Task: estimate the phonons at Γ and the response to a field (r²SCAN+D4) result for hexagonal HI2La [P6_3/mmc, hexagonal] (temperature: 300, carriers: holes, doping: 19).
Answer: ε_s (AMSET input) 7.4 and polar phonon effective energy ħω_eff 29 meV

Task: estimate the phonons at Γ and the response to a field (PBEsol) result for rhombohedral Se2SmTl [R-3m, rhombohedral] (temperature: 300, carriers: holes, doping: 19).
Answer: ε_s (AMSET input) 23.1 and polar phonon effective energy ħω_eff 19 meV

Q: What does phonons at Γ and the response to a field (r²SCAN+rVV10) give for rhombohedral S2ScTl [R-3m, rhombohedral] (temperature: 600, bands: hse06, carriers: electrons, doping: 19)?
A: The ε_s (AMSET input) is 27.1 and the polar phonon effective energy ħω_eff is 30 meV.

Q: What does phonons at Γ and the response to a field (r²SCAN) give for orthorhombic Cs2Ni3S4 [Fmmm, orthorhombic] (temperature: 600, bands: hse06, carriers: electrons, doping: 21)?
A: The ε_s (AMSET input) is 8.5 and the polar phonon effective energy ħω_eff is 11 meV.